- Na3AlAs2 (Ibam): the Wannier-Mott model (on r²SCAN's masses and permittivity) theoretical exciton binding energy included in the optical gap 0.04 eV
- β-NaFeO2-type LiGaS2: the Wannier-Mott model (on r²SCAN's masses and permittivity) (remark: by the Wannier-Mott model) theoretical exciton binding energy included in the optical gap 0.16 eV
- YTh2SiN5 (P-4c2, no. 116): the Wannier-Mott model (on r²SCAN's masses and permittivity) (remark: by the Wannier-Mott model) theoretical exciton binding energy included in the optical gap 0.11 eV
- Tl3BSe3 (P21/m, no. 11): the Wannier-Mott model (on r²SCAN's masses and permittivity) (remark: by the Wannier-Mott model) theoretical exciton binding energy included in the optical gap 0.06 eV
- CdSnSeBr2 (Cmcm, no. 63): the Wannier-Mott model (r²SCAN, capped by the Bethe-Salpeter equation) theoretical exciton binding energy included in the optical gap 0.26 eV
- NbICl3 (Imm2, no. 44): the Wannier-Mott model (on r²SCAN's masses and permittivity) theoretical exciton binding energy included in the optical gap 0.27 eV
- KNa2P (Fm-3m, no. 225): the Wannier-Mott model (on r²SCAN's masses and permittivity) theoretical exciton binding energy included in the optical gap 0.05 eV
- ThOS (P4/nmm, no. 129): the Wannier-Mott model (on r²SCAN's masses and permittivity) (remark: by the Wannier-Mott model) theoretical exciton binding energy included in the optical gap 0.07 eV
- Bi2Sn2Se2S3 (P-3m1): the Wannier-Mott model (on r²SCAN's masses and permittivity) (remark: by the Wannier-Mott model) theoretical exciton binding energy included in the optical gap 0.00 eV
- Ga2SeS (P63mc, no. 186): the Wannier-Mott model (on r²SCAN's masses and permittivity) theoretical exciton binding energy included in the optical gap 0.04 eV
- Rb5NaSe3 (Amm2, no. 38): the Wannier-Mott model (on r²SCAN's masses and permittivity) theoretical exciton binding energy included in the optical gap 0.24 eV
- Mg2IrH5 (Cmcm, no. 63): the Wannier-Mott model (on r²SCAN's masses and permittivity) theoretical exciton binding energy included in the optical gap 0.13 eV
- LiZn2AlS4 (Pmn21, no. 31): the Wannier-Mott model (on r²SCAN's masses and permittivity) theoretical exciton binding energy included in the optical gap 0.12 eV
- Ag2HgI4 (I-4): the Wannier-Mott model (on r²SCAN's masses and permittivity) (remark: by the Wannier-Mott model) theoretical exciton binding energy included in the optical gap 0.08 eV
- Na2BaSe2 (P-3m1, no. 164): the Wannier-Mott model (on r²SCAN's masses and permittivity) (remark: by the Wannier-Mott model) theoretical exciton binding energy included in the optical gap 0.16 eV
- MgGa2S4 (I-4, no. 82): the Wannier-Mott model (on r²SCAN's masses and permittivity) (remark: by the Wannier-Mott model) theoretical exciton binding energy included in the optical gap 0.11 eV